{"compound": "amorphous InGaZnO_x (In/Ga/Zn molar ratio 1/1/2)", "system": "In atom (bonded to 6 O at 2.10 to 2.47 Å), quenched structure 7, no defects", "method": "r2SCAN with semicore states", "remark": "such values missed their lab check, which had only other elements; a learned potential made the glass", "QCC C_Q for In-115 [MHz]": 280}